First-principles data

Calculations on CaC2-type barium peroxide (carriers: holes) with PBEsol, with HSE06's band energies yield a hole mobility from full matrix elements, along the best axis of 3 cm²/(V s), a hole mobility in the basal plane, where the crystal is tetragonal, trigonal or hexagonal of 1 cm²/(V s), a hole mobility along c, where the crystal is tetragonal, trigonal or hexagonal of 3 cm²/(V s), a weighted hole mobility, the mobility times the density-of-states mass to the power 3/2 of 17 cm²/(V s), a momentum relaxation time of holes of 3 fs and a size of the Seebeck coefficient with 10¹⁸ holes per cm³, by that model of 660 μV/K.
Calculations on Cd3MgSe4 in I-42m (carriers: holes) with PBEsol, with HSE06's band energies yield a hole mobility from full matrix elements, along the best axis of 37 cm²/(V s), a hole mobility in the basal plane, where the crystal is tetragonal, trigonal or hexagonal of 37 cm²/(V s), a hole mobility along c, where the crystal is tetragonal, trigonal or hexagonal of 36 cm²/(V s), a weighted hole mobility, the mobility times the density-of-states mass to the power 3/2 of 47 cm²/(V s), a momentum relaxation time of holes of 19 fs and a size of the Seebeck coefficient with 10¹⁸ holes per cm³, by that model of 500 μV/K.
Calculations on SnZn2S4 in I-4 (carriers: holes) with PBEsol, with HSE06's band energies yield a hole mobility from full matrix elements, along the best axis of 29 cm²/(V s), a hole mobility in the basal plane, where the crystal is tetragonal, trigonal or hexagonal of 29 cm²/(V s), a hole mobility along c, where the crystal is tetragonal, trigonal or hexagonal of 26 cm²/(V s), a weighted hole mobility, the mobility times the density-of-states mass to the power 3/2 of 40 cm²/(V s), a momentum relaxation time of holes of 16 fs and a size of the Seebeck coefficient with 10¹⁸ holes per cm³, by that model of 520 μV/K.
With PBEsol, with HSE06's band energies, we obtain for inverse spinel magnesium indium sulfide in Imma (carriers: holes) (remark: not converged) a hole mobility from full matrix elements, along the best axis of 4 cm²/(V s) and a momentum relaxation time of holes of 4 fs.
With PBEsol, with HSE06's band energies, we obtain for InMg2AgTe4 in I-42m (carriers: holes) a hole mobility from full matrix elements, along the best axis of 79 cm²/(V s), a hole mobility in the basal plane, where the crystal is tetragonal, trigonal or hexagonal of 79 cm²/(V s), a hole mobility along c, where the crystal is tetragonal, trigonal or hexagonal of 69 cm²/(V s), a weighted hole mobility, the mobility times the density-of-states mass to the power 3/2 of 78 cm²/(V s), a momentum relaxation time of holes of 30 fs and a size of the Seebeck coefficient with 10¹⁸ holes per cm³, by that model of 470 μV/K.
With PBEsol, with HSE06's band energies, we obtain for InSbS3 in Pnma (remark: not converged) a hole mobility from full matrix elements, along the best axis of 25 cm²/(V s).
Calculations on Al2ZnGeN4 in Pmn2_1 (carriers: both) with PBEsol, with HSE06's band energies yield a hole mobility from full matrix elements, along the best axis of 70 cm²/(V s), a weighted hole mobility, the mobility times the density-of-states mass to the power 3/2 of 130 cm²/(V s), a momentum relaxation time of holes of 31 fs, a size of the Seebeck coefficient with 10¹⁸ holes per cm³, by that model of 570 μV/K, an acoustic phonons' share of the holes' resistance, to the nearest 5% of 20 % and a holes' density-of-states mass on HSE06's bands of 2.56 mₑ.